Calculated properties

PBEsol ΔSCF on r2SCAN+rVV10 geometries gives a Ta atom (in Cl4Ta; bonded to 4 Cl, and to Ta of the surface) of the adsorbed product of the step TaCl5 → TaCl4* + Cl* on adsorbate-free Ta(110) (coverage 0.81 per nm²) (remark: not checked against measurements; the product may have lower forms; less sure for a transition metal in a compound) a work-function-corrected Ta 4f7/2 binding energy shift vs. Ta with 5 bonded Cl neighbours in TaCl₅ vapour (Φ of the adsorbate-free surface added) of -5.33 eV.
r2SCAN ΔSCF on r2SCAN+rVV10 geometries predicts that a Ta atom (bonded to 4 N, and to Si of the surface) of intact adsorbed Ta(NtBu)(NEt2)3 on clean Si(100)-p(2×2) surface with asymmetric dimers (coverage 0.42 per nm²) (remark: not checked against measurements; at best metastable, as a reacted form is lower; less sure, as electrons probably drifted into a level that the hole pulls down; less sure for a transition metal in a compound) has a core-level Ta 4f7/2 binding-energy shift (relative to Ta bonded to 4 N in gaseous Ta(NtBu)(NEt2)3) of 0.78 eV and a final-state (screening) part of the Ta 4f7/2 shift (relative to Ta bonded to 4 N in gaseous Ta(NtBu)(NEt2)3) of -1.69 eV.
RPBE ΔSCF on r2SCAN+rVV10 geometries predicts that a surface Ta atom (bonded to 5 N, and to Cl of the adsorbate; 0.5 Å below the adsorbate-free surface's top heavy atom) beside reacted SiH3Cl (split into SiH2 (on N and Ta), H (on Ta) and Cl (on Ta)) on bare cubic TaN(100), distorted (coverage 0.65 per nm²) (remark: its lab check passed, but had no case like this; the thin slab distorts; the surface is metastable, as it has a lower form; the slab is probably too thin, so it may be 0.4 eV off; other products may be lower) has a Ta 4f7/2 chemical shift referenced to the substrate's own Ta 4f7/2 line of -0.06 eV.
HSE06 ΔSCF on r2SCAN+rVV10 geometries predicts that a Ta atom (bonded to 5 Cl, and to O of the surface) of intact adsorbed TaCl5 on bare, unpassivated (-111) surface of the monoclinic polymorph of ZrO₂ (coverage 0.75 per nm²) (remark: not checked against measurements; less sure for a transition metal in a compound) has a Ta 4f7/2 chemical shift referenced to the tantalum atom bonded to 5 Cl in the free TaCl₅ molecule of -1.82 eV.